Simulation summary

DFT-PBEsol predicts that a chromium interstitial defect (Cr_i) in AlN (charge state +3, 3 unpaired electrons) has an on-site force constant of Cr (softest direction) of 18.9 eV/Å², an on-site force constant of Cr (intermediate direction) of 23.6 eV/Å² and an on-site force constant of Cr (stiffest direction) of 26.3 eV/Å².